{"compound": "Fm-3m Pt(100) on R-3m CdCl2(0001)", "method": "r²SCAN+rVV10", "remark": "this method failed a lab check: work of separation", "ideal work of separation [J/m^2]": 0.418}
{"compound": "SrF2 (110) on orthorhombic perovskite BaTiO3 (010)", "method": "r²SCAN+rVV10", "ideal work of separation [J/m^2]": 0.874, "shortest interatomic distance across the interface [Å]": 2.40, "dipole potential step across the interface [eV]": -1.42}
{"compound": "SrF2 (111) on Ge4As2Te7 (0001)", "method": "r²SCAN+rVV10", "ideal work of separation [J/m^2]": 0.267, "shortest interatomic distance across the interface [Å]": 3.65, "dipole potential step across the interface [eV]": 0.146}
{"compound": "CuAl2 (101) on AlN (10-10)", "method": "r²SCAN+rVV10", "remark": "this method failed a lab check: work of separation", "ideal work of separation [J/m^2]": 2.02}
{"compound": "Sn (100)/Ta-terminated ε-Fe2N-type Ta2N (0001)", "method": "r²SCAN+rVV10", "ideal work of separation [J/m^2]": 3.43, "contact angle θ [°]": 0, "interlayer distance at the interface [Å]": 2.28}
{"compound": "ZrN (100) on Re (10-10), lattice match 2", "method": "r²SCAN+rVV10", "ideal work of separation [J/m^2]": 3.17, "shortest interatomic distance across the interface [Å]": 2.17, "work function difference (ZrN minus Re) [eV]": -2.68}
{"compound": "Mg (0001) on Sr (0001)", "method": "r²SCAN+rVV10", "ideal work of separation [J/m^2]": 1.09, "shortest interatomic distance across the interface [Å]": 3.34, "work function difference (Mg minus Sr) [eV]": 1.04}
{"compound": "cubic ZnS (100) on BiO2 (100)", "method": "r²SCAN+rVV10", "ideal work of separation [J/m^2]": 1.24, "shortest interatomic distance across the interface [Å]": 1.96, "dipole potential step across the interface [eV]": 1.52}
{"compound": "cubic LaAlO3 (110) on NdGaO3 (100)", "method": "r²SCAN+rVV10", "ideal work of separation [J/m^2]": 3.69, "shortest interatomic distance across the interface [Å]": 1.89, "dipole potential step across the interface [eV]": -0.616}
{"compound": "GaAs (110) on Ga2AsP (100) [zincblende (110)]", "method": "r²SCAN+rVV10", "ideal work of separation [J/m^2]": 1.90, "shortest interatomic distance across the interface [Å]": 2.36, "dipole potential step across the interface [eV]": -0.0382}
{"compound": "LiPb (11-20) on LiBr (100), lattice match 2", "method": "r²SCAN+rVV10", "remark": "this method failed a lab check: work of separation", "ideal work of separation [J/m^2]": 0.234}
{"compound": "P42/nmc ZrO2(001) on Pna21 MgSiN2(010)", "method": "r²SCAN+rVV10", "ideal work of separation [J/m^2]": 3.20, "shortest interatomic distance across the interface [Å]": 1.66, "dipole potential step across the interface [eV]": 1.02}
{"compound": "PbS (100) on SnO (001)", "method": "r²SCAN+rVV10", "ideal work of separation [J/m^2]": 0.314, "shortest interatomic distance across the interface [Å]": 3.55, "dipole potential step across the interface [eV]": 0.103}
{"compound": "PrOI (001) on LiF (100)", "method": "r²SCAN+rVV10", "ideal work of separation [J/m^2]": 0.215, "shortest interatomic distance across the interface [Å]": 3.20, "dipole potential step across the interface [eV]": 0.211}
{"compound": "CaS (100) on KErS2 (0001)", "method": "r²SCAN+rVV10", "ideal work of separation [J/m^2]": 0.200, "shortest interatomic distance across the interface [Å]": 3.16, "dipole potential step across the interface [eV]": 0.353}
{"compound": "NaBr (110) on PtS (100), lattice match 3", "method": "r²SCAN+rVV10", "ideal work of separation [J/m^2]": 0.700, "shortest interatomic distance across the interface [Å]": 2.52, "dipole potential step across the interface [eV]": -0.718}
{"compound": "Mo (110)/Sn-terminated 211 MAX-type Ti2SnC (0001)", "method": "r²SCAN+rVV10", "ideal work of separation [J/m^2]": 3.48, "work of adhesion (lesser of the work of separation and twice the metal surface energy) [J/m^2]": 3.48, "contact angle θ [°]": 88.1, "interlayer distance at the interface [Å]": 2.38}
{"compound": "C2/c BiVO4(010) on I-43d Bi4Si3O12(100)", "method": "r²SCAN+rVV10", "ideal work of separation [J/m^2]": 0.698, "shortest interatomic distance across the interface [Å]": 1.87, "dipole potential step across the interface [eV]": 0.741}
{"compound": "TaN (10-11) (P-62m) on cubic ZrO2 (110)", "method": "r²SCAN+rVV10", "remark": "this method failed a lab check: work of separation", "ideal work of separation [J/m^2]": 1.96}
{"compound": "R-3c LaCuO3(10-14) on Fm-3m CoSi2(110), fit 2", "method": "r²SCAN+rVV10", "ideal work of separation [J/m^2]": 3.86, "shortest interatomic distance across the interface [Å]": 1.75, "work function difference (LaCuO3 minus CoSi2) [eV]": 1.19}
{"compound": "Ta2O5 (100) on InGaO3 (0001)", "method": "r²SCAN+rVV10", "ideal work of separation [J/m^2]": 1.41, "shortest interatomic distance across the interface [Å]": 1.81, "dipole potential step across the interface [eV]": 1.12}
{"compound": "Sn (110) on monoclinic HfO2 (111)", "method": "r²SCAN+rVV10", "remark": "this method failed a lab check: work of separation", "ideal work of separation [J/m^2]": 0.540}
{"compound": "GaF3 (10-14) on AlInAs2 (112) [zincblende (110)]", "method": "r²SCAN+rVV10", "ideal work of separation [J/m^2]": 1.12, "shortest interatomic distance across the interface [Å]": 1.76, "dipole potential step across the interface [eV]": 2.24}
{"compound": "Cu (100) on BaWO4 (001)", "method": "r²SCAN+rVV10", "remark": "this method failed a lab check: work of separation", "ideal work of separation [J/m^2]": 0.709}
{"compound": "P63/mmc Ti(0001) on P-31m PbSb2O6(10-11)", "method": "r²SCAN+rVV10", "remark": "this method failed a lab check: work of separation", "ideal work of separation [J/m^2]": 6.00}
{"compound": "MgI2 (0001) on t-ZrO2 (001), lattice match 3", "method": "r²SCAN+rVV10", "ideal work of separation [J/m^2]": 0.257, "shortest interatomic distance across the interface [Å]": 3.39, "dipole potential step across the interface [eV]": -0.364}
{"compound": "Re (0001)/ζ-Fe2N-type Mo2C (111)", "method": "r²SCAN+rVV10", "ideal work of separation [J/m^2]": 4.17, "work of adhesion (lesser of the work of separation and twice the metal surface energy) [J/m^2]": 4.17, "contact angle θ [°]": 72.4, "interlayer distance at the interface [Å]": 1.64}
{"compound": "Mo(110) on MgWO4(−111) (wolframite structure)", "method": "r²SCAN+rVV10", "remark": "this method failed a lab check: a work of adhesion's change between two substrates", "ideal work of separation [J/m^2]": 1.76, "work of adhesion (lesser of the work of separation and twice the metal surface energy) [J/m^2]": 1.76, "contact angle θ [°]": 118}
{"compound": "CaZrO3 (010) on SrTiO3 (100)", "method": "r²SCAN+rVV10", "ideal work of separation [J/m^2]": 3.10, "shortest interatomic distance across the interface [Å]": 1.92, "dipole potential step across the interface [eV]": -2.11}
{"compound": "P63mc ZnO(10-10) on P3121 Se(10-10)", "method": "r²SCAN+rVV10", "ideal work of separation [J/m^2]": 0.592, "shortest interatomic distance across the interface [Å]": 2.61, "dipole potential step across the interface [eV]": 0.770}
{"compound": "LaCuOSe (100) on LaOS (201)", "method": "r²SCAN+rVV10", "ideal work of separation [J/m^2]": 0.988, "shortest interatomic distance across the interface [Å]": 2.05, "dipole potential step across the interface [eV]": -0.0525}
{"compound": "Pt (111) on ZrSi2 (001), lattice match 4", "method": "r²SCAN+rVV10", "ideal work of separation [J/m^2]": 4.50, "shortest interatomic distance across the interface [Å]": 2.31, "work function difference (Pt minus ZrSi2) [eV]": 1.38}